DFT results

| Formula | Space group | System | Functional | Remark | Result |
|---|---|---|---|---|---|
| intermetallic Mn₃FeAl₄ | P4/mmm, #123 | under biaxial strain of -1.5% in the (110) plane | r²SCAN | doubtful: it relaxed to a cell whose proportions differ from the given one's by over 8% | volume 13 Å³ per atom |
| Pb₂TiSiO₆ | P4/mmm, #123 | - | GGA-PBEsol | - | lowest zone-centre optic mode frequency (negative when imaginary) -191.3 1/cm |
| intermetallic ScAgZnSn | Pmmm, #47 | - | PET-OMat-S (machine-learned potential) | - | lowest zone-centre optic mode frequency (negative when imaginary) 73.27 1/cm |
| Ti3AlC | Pm-3m | - | LDA | - | E_f -0.7 eV atom⁻¹ |
| intermetallic TaRh₂ | P2₁/m, #11 | - | GGA-PBEsol | - | density of states within about 0.4 eV of the Fermi energy 0.668 states/eV per atom |
| intermetallic TiCuAl₅ | P4/mmm, #123 | - | LDA | - | density of states within about 0.2 eV of the Fermi energy 0.593 states/eV per atom |
| NbVB8 | C2/m | at 3 GPa | mTASK | - | density of states within about 0.2 eV of the Fermi energy 0.278 states/eV per atom |
| Al₃As₂Sb | P3m1, #156 | - | SCAN | doubtful: it includes the strain energy of another functional's geometry | E_f -0.4 eV atom⁻¹ |